DFT (PBEsol) predicts that diffusion of the N self-interstitial along the (10-13) twin boundary in WC-type TaN (remark: not checked against measurements) has a defect segregation energy with respect to bulk TaN (negative = bound) of -4.42 eV.